First-principles data

| compound | symmetry | system | method | remark | result |
|---|---|---|---|---|---|
| Nb2GaC MAX phase | No. 194 | silicon dopant on a gallium site, 1-in-8 replacement | DFT-PBEsol | - | density of states within about 0.4 eV of the Fermi level 0.403 states/eV per atom |
| Ti6Fe2Co3Ir | I4mm | - | r2SCAN+rVV10 | doubtful: it includes the strain energy of another functional's geometry | energy of formation -0.48 eV per atom |
| MgYRh | Pnma | Al substituting for Mg, 1 in 8 | MACE-MPA-0 (machine-learned potential) | - | substitution energy -0.66 eV |
| ScPdAuZn (110) surface | No. 216 | film thickness 13.5 Å | DFT (LDA) | doubtful: it includes the strain energy of another functional's geometry | surface energy 1.41 J/m² |
| LaPtIn3 | No. 107 | mercury dopant on an indium site (9-fold site), 1-in-15 replacement | DFT-PBEsol | - | density of states within about 0.4 eV of the Fermi level 0.475 states/eV per atom |
| RuSbP | No. 31 | - | DFT-PBEsol | - | lowest optical phonon at the zone centre (negative if imaginary) 94.50 cm⁻¹ |
| EuVO4 | - | (001) film, about 11 Å thick | HSEsol | - | net moment 1.00 μB per atom |
| Ca2Mg3La | P4/mmm | (101) surface, 11.1 Å film | DFT-r2SCAN | - | density of states within about 0.2 eV of the Fermi level 1.024 states/eV per atom |
| Bi2Ge3O9 | No. 176 | beryllium dopant on a bismuth site, 1-in-4 replacement | DFT-HSE06 | doubtful | net spin moment of the cell 0.500 μB; largest spin moment on one atom 0.066 μB |
| RhBi4 (110) surface | No. 125 | film thickness 13.3 Å | DFT-r2SCAN | - | work function 4.00 eV |
| BaTlSb | No. 186 | - | HISS | - | calculated band gap 1.17 eV |
| InAl2As3 | No. 31 | - | PET-OMat-S (machine-learned potential) | without LO-TO splitting | top optical phonon 355 cm⁻¹ |
| Y2Pt4Al3Sn | No. 21 | cobalt dopant on a platinum site (site 1 of 3), 1-in-12 replacement | DFT-r2SCAN | - | density of states within about 0.4 eV of the Fermi level 0.442 states/eV per atom |
| Sc3Ru3Ge2Si | P-62m | (10-10) surface, 6.0 Å film | DFT-HSE06 | - | work function 3.95 eV |
| TaNbWAl9 | No. 42 | cadmium dopant on an aluminum site (next to 8 Al, 2 Nb, 1 Ta and 1 W), 1-in-27 replacement | DFT-r2SCAN | - | lattice constant a 5.422 Å; lattice constant b 8.458 Å; lattice constant c 16.27 Å; mean distance from the doped site to its 12 nearest neighbours 2.842 Å; change in volume per atom 0.973 % |
| Ti3Ge2 | P4/mbm | - | MS0 | doubtful: it includes the strain energy of another functional's geometry | energy of formation -0.72 eV per atom |
| Co3Rh2PtNi2 | Cm | - | DFT-HSE06 | doubtful: it includes the strain energy of another functional's geometry | energy of mixing from Co5PtNi2 and Rh5PtNi2 in the Cm structure -55.09 meV/atom |
| Y2Cu2Ga | No. 71 | - | PET-OMAD-S (machine-learned potential) | - | lowest optical phonon at the zone centre (negative if imaginary) 96.44 cm⁻¹ |
| Ag2CuSiS4 | I-4 | neutral Ag vacancy (site 1 of 2), 32-atom cell, from the pure elements | DFT-PBEsol | - | defect formation energy 0.96 eV |
| CrPd3Au (001) surface | No. 15 | film thickness 4.5 Å | DFT-PBEsol | not the ground state | surface energy 1.54 J/m² |
| A15 V3Pd | - | iron dopant on a palladium site, 25% Fe substitution | r2SCAN+rVV10+SOC | - | density of states within about 0.4 eV of the Fermi level 1.053 states/eV per atom |
| Ag2GaS3 | No. 9 | - | DFT-HSE06 | - | density of states within about 0.4 eV of the Fermi level 0.428 states/eV per atom |
| Pb2ZrNbO6 | R3m | Ag substituting for Pb (site 1 of 2), 1 in 8 | PBEsol+DMFT | - | largest lasting moment of a d shell in the paramagnet 0.307 μB; largest instantaneous moment of a d shell 1.434 μB |
| LaBrI2 | P21/m | (110) surface, 11.6 Å film | DFT-r2SCAN | - | ionization potential 6.67 eV |